compound & space group & system & theory & remark & result \\
\hline
4H-silicon carbide & - & B–vacancy defect pair (B_C–Vac_Si), hexagonal-site C plus hexagonal-site Si, spin moment 0 μB at q = +1, 1 μB at q = 0 & hybrid DFT (HSE06) & one charge is never the lowest (negative U); the same atoms are lower as another defect; the spin is unsure; it has rearranged away from the named sites & transition level above valence band (+1/0) 2.25 eV; transition level below conduction band (+1/0) 0.89 eV \\
alpha-germanium selenide & Pnma, No. 62 & Ag interstitial defect & hybrid DFT (HSE06) & a lower state may be missing; less sure for a partly filled d or f shell; this method missed its lab check & transition level above valence band (+1/-1) 1.03 eV; transition level below conduction band (+1/-1) 0.34 eV \\
additional silver atom in the amorphous Si2N2O matrix & - & average of the lowest-energy sites of the cells & PBEsol on r²SCAN geometries & not checked against measurements; a learned potential made the glass; the guest binds to a flaw of the glass in some cells; this method may prefer other sites; a charge between them is left out, as it didn't stay on the guest & transition level above valence band (+1/-1) 1.86 eV \\
Mn_i (intralayer) in free-standing monolayer 2H-MoTe2 & - & - & hybrid DFT (HSE06) & such values missed their lab check & transition level above valence band (+1/0) 0.43 eV; transition level below conduction band (+1/0) 1.14 eV; transition level relative to the vacuum level (+1/0) -4.78 eV; transition level above valence band (0/-1) 1.40 eV; transition level below conduction band (0/-1) 0.17 eV; transition level relative to the vacuum level (0/-1) -3.82 eV \\
rutile germanium dioxide & P4_2/mnm, No. 136 & La substitutional on Ge & r²SCAN with HSE06 band edges & less sure for a partly filled d or f shell; the host's gap may be too narrow; this method missed its lab check & transition level above valence band (0/-1) 1.17 eV; transition level below conduction band (0/-1) 2.59 eV \\
cassiterite (tin dioxide) & - & Fe substitutional on Sn, ground-state configuration in each charge state & hybrid DFT (HSE06) & not checked against measurements & transition level above valence band (+1/0) 0.61 eV; pressure coefficient of the transition level's height above the valence band (+1/0) 28 meV/GPa; pressure coefficient of the transition level's depth below the conduction band (+1/0) 27 meV/GPa \\
bixbyite indium oxide & - & H–O defect pair (H_i–O_i), spin-polarized, total moment 1 μB at charge state +2 and 0 μB at charge state +1, not the lowest-energy structure but a metastable one at charge state +2 & DFT (r2SCAN) & the pair isn't bound at some charges; one charge would lose its carrier to a band; the host itself traps this carrier about as well; this method missed its lab check & transition level above valence band (+2/+1) -0.39 eV; transition level below conduction band (+2/+1) 2.06 eV \\
rhombohedral yttrium oxyfluoride & R-3m, No. 166 & Re substitutional on Y & hybrid DFT (HSE06) & spin-orbit coupling matters here, and is left out; less sure for a partly filled d or f shell; a charge may not be stable; the carriers may be the host's own; the host's gap may be too narrow & transition level above valence band (-3/-4) 6.41 eV; transition level below conduction band (-3/-4) 0.23 eV \\
Ge4SeS3 & P-1, No. 2 & Mg interstitial defect, ordered phase of the alloy & r²SCAN+rVV10 with HSE06 band edges & a lower state may be missing; the guest may have taken a host atom's site & transition level above valence band (+2/0) 0.71 eV; transition level below conduction band (+2/0) 0.91 eV \\
F on S's site in free-standing monolayer MoS2 (2H) under 4% biaxial tension & - & - & r²SCAN+rVV10 + SOC & such values missed their lab check & transition level above valence band (+1/0) 0.29 eV; transition level below conduction band (+1/0) 0.59 eV; transition level relative to the vacuum level (+1/0) -5.61 eV \\
MgZn7Se8 & F-43m & Ba on Zn's site, an ordered alloy, on the 4b site with 4 Se neighbours at a mean 2.47 Å & r²SCAN with HSE06 band edges + a polaron self-interaction correction & may be too deep; the host's gap may be too narrow & transition level above valence band (+1/0) 0.28 eV; transition level below conduction band (+1/0) 2.21 eV \\
MgZnO2 & Pmc2_1, No. 26 & Sb substitutional on Zn, ordered phase of the alloy & r²SCAN with HSE06 band edges & an unsure finite-size correction; the host's gap may be too narrow & transition level above valence band (+3/+1) 1.77 eV; transition level below conduction band (+3/+1) 2.10 eV \\
GaAlSb2 & P-4m2, No. 115 & Bi substitutional on Ga, ordered phase of the alloy & hybrid DFT (HSE06) & spin-orbit coupling matters here, and is left out; a charge may not be stable & transition level above valence band (+2/+1) 0.09 eV; transition level below conduction band (+2/+1) 1.00 eV \\
wurtzite GaN & P63mc & Al on Ga's site next to a vacancy of N, net spin 0 μB at charge +3 and 1 μB at charge +2 & DD-r²SCAN & one charge is never the lowest (negative U); the pair isn't bound at some charges & transition level above valence band (+3/+2) 0.84 eV; transition level below conduction band (+3/+2) 2.85 eV \\
HfZrO4 & P21 & Au on Hf's site, an ordered alloy & DD-RSH-CAM & spin-orbit coupling matters here, and is left out; less sure for a partly filled d or f shell & transition level above valence band (-2/-3) 3.95 eV; transition level below conduction band (-2/-3) 2.77 eV \\
monoclinic As2Se3 & P21/c & Pd on As's site, on the 4e site with 3 Se neighbours at a mean 2.42 Å & DD-RSH-CAM & less sure for a partly filled d or f shell & transition level above valence band (+1/0) 0.52 eV; transition level below conduction band (+1/0) 1.64 eV; transition level above valence band (0/-1) 1.03 eV; transition level below conduction band (0/-1) 1.13 eV \\
an extra Co atom in phosphosilicate glass with one P to eight Si & - & mean over cells' lowest sites & PBEsol on r²SCAN geometries & not checked against measurements; the glass is a bond-switching model; charge or spin leaves the guest in some cells; an electronic state is unsure; inside a band & transition level above valence band (+3/+2) -1.32 eV \\
InAl3P4 & P-43m, No. 215 & C substitutional on P, ordered phase of the alloy & HSE06 + a hydrogenic model with r²SCAN's band mass & the host's gap may be too narrow; not checked against measurements & transition level above valence band (0/-1) 0.14 eV; transition level below conduction band (0/-1) 2.26 eV \\
wurtzite zinc oxide & P6_3mc, No. 186 & Os substitutional on Zn, ground-state configuration in each charge state & DD-r²SCAN & not checked against measurements & transition level above valence band (+3/+2) 1.26 eV; pressure coefficient of the transition level's height above the valence band (+3/+2) -38 meV/GPa; pressure coefficient of the transition level's depth below the conduction band (+3/+2) 53 meV/GPa \\
MgZnSe2 & P-4m2 & interstitial B, an ordered alloy & r²SCAN+rVV10 with HSE06 band edges & a lower state may be missing; the host's gap may be too narrow & transition level above valence band (+3/+1) 1.02 eV; transition level below conduction band (+3/+1) 1.92 eV; transition level above valence band (+1/0) 2.06 eV; transition level below conduction band (+1/0) 0.88 eV; transition level above valence band (0/-1) 2.40 eV; transition level below conduction band (0/-1) 0.54 eV \\
YAG garnet & - & Ba substitutional on Al, Wyckoff position 24d, coordinated by 4 O at an average distance of 1.77 Å & r²SCAN with HSE06 band edges + a polaron self-interaction correction & a lower state may be missing; a charge may not be stable; the host's gap may be too narrow; the carriers probably lie mostly on the host's atoms; this method missed its lab check & transition level above valence band (0/-1) 2.20 eV; transition level below conduction band (0/-1) 4.06 eV \\
GaAl3P4 & P-43m, No. 215 & Bi substitutional on Al, ordered phase of the alloy & G0W0 from r²SCAN + r²SCAN relaxation energies & spin-orbit coupling matters here, and is left out; not converged with the cell's size; not checked against measurements & transition level above valence band (+2/+1) 0.81 eV; transition level above valence band (+1/0) 1.39 eV \\
wurtzite beryllium oxide & P6_3mc, No. 186 & F substitutional on O, net spin moment: 1 μB for charge 0, 0 μB for charge -1 & DD-r²SCAN & one charge is never the lowest (negative U) & transition level above valence band (0/-1) 8.75 eV; transition level below conduction band (0/-1) 2.96 eV \\
B1 magnesium oxide & - & Tc substitutional on Mg, net spin moment: 3 μB for charge +2, 2 μB for charge +1 & DFT (r2SCAN) & this method missed its lab check & transition level above valence band (+2/+1) 2.34 eV; transition level below conduction band (+2/+1) 3.35 eV \\
zinc-blende cadmium sulfide & F-43m, No. 216 & Re substitutional on Cd & r²SCAN with HSE06 band edges & spin-orbit coupling matters here, and is left out; less sure for a partly filled d or f shell; an unsure finite-size correction & transition level above valence band (+3/+2) 0.57 eV; transition level below conduction band (+3/+2) 1.53 eV \\
Zn4SeS3 & P-43m, No. 215 & Cu interstitial defect, ordered phase of the alloy & HSE06 + a hydrogenic model with r²SCAN's band mass & a lower state may be missing; less sure for a partly filled d or f shell; the host's gap may be too narrow; this method missed its lab check & transition level above valence band (+1/0) 3.00 eV; transition level below conduction band (+1/0) 0.03 eV \\
zinc-blende gallium arsenide & - & Ta substitutional on Ga, ground-state configuration in each charge state & hybrid DFT (HSE06) & - & transition level above valence band (+2/+1) 0.16 eV; pressure coefficient of the transition level's height above the valence band (+2/+1) -20 meV/GPa; pressure coefficient of the transition level's depth below the conduction band (+2/+1) 137 meV/GPa \\
β-silicon nitride & P6_3/m, No. 176 & B–O defect pair (B_Si–O_N), N site type: 3 × Si at mean 1.73 Å, spin polarization 0 μB at q = 0 and 1 μB at q = -1 & HISS & one charge is never the lowest (negative U); this method missed its lab check & transition level above valence band (0/-1) 6.23 eV; transition level below conduction band (0/-1) 0.39 eV \\
an adatom of Pt on free-standing monolayer GaSe & - & - & dielectric-dependent range-separated hybrid r²SCAN & the same atoms are lower as another defect; such values missed their lab check & transition level above valence band (-1/-2) 3.36 eV; transition level below conduction band (-1/-2) 0.38 eV; transition level relative to the vacuum level (-1/-2) -3.44 eV \\
monoclinic hafnium oxide & - & W–vacancy defect pair (W_Hf–Vac_O), at the O site with 3 Hf neighbors (average distance 2.08 Å), spin moment 2 μB in the 0 charge state and 3 μB in the -1 charge state, with the 0 charge state in a metastable structure & DD-r²SCAN & - & transition level above valence band (0/-1) 4.74 eV; transition level below conduction band (0/-1) 1.84 eV \\
tetragonal SrTiO3 & I4/mcm & Ir on Ti's site, net spin 1 μB at charge 0 and 0 μB at charge -1 & DFT (r2SCAN) & depends on the cell's size; may include a distortion of the host itself; this method missed its lab check & transition level above valence band (0/-1) 1.26 eV; transition level below conduction band (0/-1) 1.04 eV \\
rutile TiO2 & P42/mnm & interstitial N & r²SCAN with HSE06 band edges & a lower state may be missing; a charge may not be stable; an unsure finite-size correction; the host's gap is unsure & transition level above valence band (+5/+3) 1.21 eV; transition level below conduction band (+5/+3) 2.17 eV \\